| Crystal | Case | Method | Remark | Bond length of the newly formed Ge–Cl bond in the product state [angstrom] |
|---|---|---|---|---|
| 2×1-reconstructed Si0.5Ge0.5(100) surface, one Cl per dimer atom | etch step (*Si)2GeCl2 + Cl(g) → (*Si)GeCl3 + *Si• (Cl• breaking the Ge-Si back bond, from the Ge side; once the site has reacted with 1 Cl2), reactant-state bonds at one Ge centre: r(Ge–Cl) = 2.14/2.24 Å, r(Ge–Si) = 2.37/2.46 Å, cell area = 1.22 nm² | r2SCAN+rVV10 | includes the strain of a crowded layer; one random arrangement of the alloy; the path was followed in a higher electronic state | 2.16 |